First-principles data

At the PET-OMat-S (machine-learned potential) level, barium chromate(100) (#141) (11.7 Å thick film) shows an E_surf of 0.21 J/m2.
According to optB88-vdW, KIrS2(11-20) (#164) (14.7 Å thick film) has an EA of 3.04 eV.
According to DFT-r2SCAN, Sc6RuGa2(10-10) (#189) (6.6 Å thick film) has an E_surf of 1.39 J/m2.
According to r²SCAN+rVV10, the (010) surface of MgCN2 (Pnma) (6.5 Å film) has an ionization potential (IP) of 5.98 eV.
According to DFT-r2SCAN, B2NP (#31) has a formation enthalpy of -0.36 eV/atom.
At the DFT-r2SCAN level, Ir8Al(001) (#139) (3.8 Å thick film) shows a mean NN distance of 2.568 angstrom, a separation of the film's two opposite outermost atomic planes of 1.954 angstrom and a shortest interatomic distance of 2.539 angstrom.
At the r²SCAN+rVV10 level, Ir4Rh4Ni(100) (#139) (8.0 Å thick film) shows an average DOS within approximately ±0.2 eV of the Fermi level of 1.405 states/eV per atom.
According to DFT-HSE06, AuBiOS (#67) has a formation enthalpy of -0.57 eV/atom.
According to DFT-PBEsol, HfRuFeGa (#216) has a bulk modulus B_0 of 202 GPa.
According to DFT-PBEsol, SrMg5Te6 (#12) has a formation enthalpy of -0.95 eV/atom.
At the DFT-r2SCAN level, the (110) surface of NbPtSi (Pnma) (8.2 Å film) shows a mean NN distance of 2.461 angstrom, a separation of the film's two opposite outermost atomic planes of 7.420 angstrom and a shortest interatomic distance of 2.332 angstrom.
At the vdW-DF3-opt1 level, In substituting for Pd (site 1 of 3) in Ca2Pd4AgSb3 (P-4m2) (12.5% In) shows an average DOS within approximately ±0.4 eV of the Fermi level of 0.442 states/eV per atom.
At the r²SCAN-L level, the V_{Zn}^{×} defect (12-fold site) in Mg7YZn5 (#8) (26-atom supercell) shows an average DOS within approximately ±0.4 eV of the Fermi level of 0.407 states/eV per atom.
At the HSE12 level, a film, in (11-20) orientation, of LaY4Al2 (film thickness ~8 Å, plane indexed on the ordered lattice, Cd replacing the outermost Al atoms) shows an average DOS within approximately ±0.2 eV of the Fermi level of 0.719 states/eV per atom.
At the DFT-r2SCAN level, a neutral Hf-on-Ti antisite in Hf2Ti2CN3 (P4/mmm) (32-atom cell, from the pure elements) shows a formation energy E_f of -0.17 eV.
According to HSE12s+SOC, CaMgAuIn(110) (#12) (8.2 Å thick film) has a vacuum work function of 3.79 eV.